DFT results

We ran HISS on Ga2Al3P4As (Imm2, orthorhombic) (biaxially strained by +1.2% in the (010) plane) and found that its calculated min. direct gap is 2.519 eV. When HgSb2 (P-3m1) is calculated with r2SCAN meta-GGA, the electronic DOS in a window of about ±0.4 eV centered on the Fermi energy is 0.298 states/eV per atom. We ran r2SCAN meta-GGA on stannite-type Cu2CdGeTe4 (-0.8% strain applied along the [001] axis) and found that its mean atomic volume is 29 Å3/atom. When SrCa2AgN (P4/mmm, tetragonal) is calculated with LAK, the electronic DOS in a window of about ±0.2 eV centered on the Fermi energy is 0.553 states/eV per atom. We ran DFT-LDA on VNiSi (C2/m, monoclinic) (remark: doubtful: it includes the strain energy of another functional's geometry) and found that its formation energy from the elements is -0.5 eV atom⁻¹. We ran HSE06 hybrid DFT on A-lanthanum(III) oxide (uniaxially strained by +2% along [1-100], zero transverse strain) and found that its calculated E_gap is 5.2 eV. In experiments on unstrained La2O3 (P-3m1), the band gap is 6.0 eV (indirect, approximate). We ran DFT-LDA on Zn4Pb2Se4TeS (Cm, monoclinic) (remark: doubtful: it includes the strain energy of another functional's geometry) and found that its formation energy from the elements is -0.4 eV atom⁻¹. When Pb2Hg2Zn3Te7 (R3m, rhombohedral) (in the Cd2Hg2Zn3Te7 lattice) is calculated with HSE06 hybrid DFT (remark: without LO-TO splitting), the ω_max(Γ) is 198 1/cm. We ran MACE-MPA-0 (machine-learned potential) on MgB2SiN4 (I-42m, tetragonal) and found that its mean atomic volume is 8 Å3/atom. We ran HSE06 hybrid DFT on NbNiSn (F-43m, cubic) (P = 3 GPa) and found that its electronic DOS in a window of about ±0.2 eV centered on the Fermi energy is 0.721 states/eV per atom and its mean Fermi speed is 3.608 10⁵ m/s. We ran HSEsol on AgCuCdSiTe4 (I-4, tetragonal) and found that its calculated min. direct gap is 1.179 eV. We ran r2SCAN meta-GGA on MgCdGe2As4 (I-4, tetragonal) (+2% strain applied along the [100] axis) and found that its calculated min. direct gap is 0.655 eV. We ran DFT (PBEsol) on Ni5Sn (Cmmm, orthorhombic) and found that its total magnetic moment per atom is 0.1 μ_B/atom. We ran r2SCAN meta-GGA on Ag3NbS3Se (R3m, rhombohedral) and found that its lowest q = 0 optical phonon frequency ν_opt (minus sign if imaginary) is 41.11 1/cm, its average lattice thermal conductivity at 300 K is 2.187 W m⁻¹ K⁻¹, its in-plane (⊥ c) lattice thermal conductivity at 300 K is 2.099 W m⁻¹ K⁻¹, its lattice thermal conductivity in the c direction at 300 K is 2.362 W m⁻¹ K⁻¹ and its κ_l,avg (300 K, no isotope scattering) is 2.191 W m⁻¹ K⁻¹. We ran SevenNet-0 (machine-learned potential) on La2CN2O2 (P-3m1) (remark: without LO-TO splitting) and found that its ω_max(Γ) is 2108 1/cm. When MgScTa (P3m1, trigonal) is calculated with HSE06 hybrid DFT, the Debye temperature (elastic) is 308.5 K. We ran PET-OMAD-S (machine-learned potential) on In3AlAsSb3 (P3m1, trigonal) and found that its bulk modulus K is 46 GPa. When BaPdBiO6 (P312, trigonal) (in the BaPdSbO6 lattice) is calculated with r2SCAN meta-GGA, the electronic DOS in a window of about ±0.2 eV centered on the Fermi energy is 0.953 states/eV per atom. When Ga2BiSbSe4Te2 (Cm, monoclinic) (in the In2BiSbSe4Te2 lattice) is calculated with r2SCAN+D3(BJ), the lowest q = 0 optical phonon frequency ν_opt (minus sign if imaginary) is 29.19 1/cm. We ran SevenNet-l3i5 (machine-learned potential) on Ti2YS (R3m, rhombohedral) and found that its bulk modulus K is 66 GPa. When RbMgP (P4/nmm, tetragonal) is calculated with DFT-LDA, the hole effective mass (harmonic mean over directions) is 0.706 m_0. When Mg3CdTeS3 (R3m, rhombohedral) (uniaxially strained by +1% along [11-20], zero transverse strain) is calculated with HSE06 hybrid DFT, the calculated E_gap is 2.5 eV. When Hf2Pt2GaSb (I-42d) is calculated with r2SCAN meta-GGA, the hole effective mass (harmonic mean over directions) is 0.395 m_0. When full-Heusler Co2MnGa is calculated with r2SCAN+rVV10, the mean atomic volume is 11 Å3/atom.